Computed values

HSE06 run on C (space group Fd-3m), Ti on C's site, charge +1, spin 1/2, about C1 symmetry, nucleus: Ti with 12 C at 1.81 to 2.61 Å, part of the defect and with the most spin (remark: transition-metal guests' couplings missed their lab check; much of the isotropic part may be the PAW potential's error; the orbital term is left out, and may be large) finished: ⁴⁷Ti principal hyperfine coupling constant (smallest in magnitude) = 3.22 MHz, ⁴⁷Ti principal hyperfine coupling constant (intermediate in magnitude) = -12.3 MHz, principal value of A(⁴⁷Ti) with the largest magnitude = 17.0 MHz, core spin-polarisation contribution to the ⁴⁷Ti Fermi contact term = 11.8 MHz
HSE06 run on hexagonal lanthana (space group P-3m1, no. 164), substitutional titanium on the lanthanum site, charge 0, spin 1/2, about Cs symmetry, nucleus: Ti with 4 O at 1.91 to 2.03 Å, part of the defect and with the most spin (remark: transition-metal guests' couplings missed their lab check; much of the isotropic part may be the PAW potential's error; the orbital term is left out, and may be large) finished: ⁴⁷Ti principal hyperfine coupling constant (smallest in magnitude) = 26.3 MHz, ⁴⁷Ti principal hyperfine coupling constant (intermediate in magnitude) = 30.0 MHz, principal value of A(⁴⁷Ti) with the largest magnitude = 80.1 MHz, core spin-polarisation contribution to the ⁴⁷Ti Fermi contact term = 59.7 MHz
HSE06 run on monoclinic hafnia, complex formed by substitutional titanium on the hafnium site and substitutional zirconium on the hafnium site, charge +1, spin 1/2, about C1 symmetry, nucleus: Ti with 7 O at 1.88 to 2.24 Å, part of the defect, 2.06 Å from the atom with the most spin (remark: transition-metal guests' couplings missed their lab check; much of the isotropic part may be the PAW potential's error; the orbital term is left out, and may be large) finished: ⁴⁷Ti principal hyperfine coupling constant (smallest in magnitude) = 2.72 MHz, ⁴⁷Ti principal hyperfine coupling constant (intermediate in magnitude) = 3.48 MHz, principal value of A(⁴⁷Ti) with the largest magnitude = 3.67 MHz, core spin-polarisation contribution to the ⁴⁷Ti Fermi contact term = -1.89 MHz
HSE06 run on tetragonal hafnium silicate (space group I41/amd, no. 141), complex formed by substitutional phosphorus on the silicon site and substitutional titanium on the hafnium site, charge 0, spin 1/2, about C2v symmetry, nucleus: Ti with 8 O at 2.08 to 2.63 Å, part of the defect and with the most spin (remark: transition-metal guests' couplings missed their lab check; much of the isotropic part may be the PAW potential's error; the orbital term is left out, and may be large) finished: ⁴⁷Ti principal hyperfine coupling constant (smallest in magnitude) = 30.2 MHz, ⁴⁷Ti principal hyperfine coupling constant (intermediate in magnitude) = 30.4 MHz, principal value of A(⁴⁷Ti) with the largest magnitude = 87.4 MHz, core spin-polarisation contribution to the ⁴⁷Ti Fermi contact term = 64.6 MHz